Simulation summary

| compound | symmetry | theory | remark | energy relative to the Ama2 phase [meV atom⁻¹] |
|---|---|---|---|---|
| CrBrI2 | Cmcm | N12-SX | not the ground state; doubtful: it includes the strain energy of another functional's geometry | -3.54 |